Simulation summary

When Ca4Cu (P-421c) is calculated with optB86b-vdW, the density of states within about 0.4 eV of the Fermi level is 0.984 states/eV per atom.
When a neutral Au vacancy in Al₂AuMg₈ (No. 71) (44-site supercell) is calculated with vdW-DF-cx, the density of states within about 0.4 eV of the Fermi level is 0.357 states/eV per atom.